Computed values

c-boron nitride, vacancy-H pair (V_B–H_i), trigonal C_3v center, charge q = -2
functional: r2SCAN
length of the defect's H-N bond: 1.052 Å
H...N separation between the hydrogen of the defect and the closest acceptor it points towards: 1.953 Å
net integrated spin magnetization: 0 μB